Simulation summary

## oxygen vacancy with 2 incorporated hydrogen atoms near the interface of amorphous La2O3 on amorphous SiO2, within non-crystalline SiO2, 6.0 Å from interface no. 1
r2SCAN meta-GGA results
remark: one site in one model; the passivant doesn't stay bonded at the defect; includes a wider rearrangement of the stack; an unsure charge correction; the same calculation in HSE06 missed its lab check
defect level (+4/0) above E_V of a-La2O3: 0.11 eV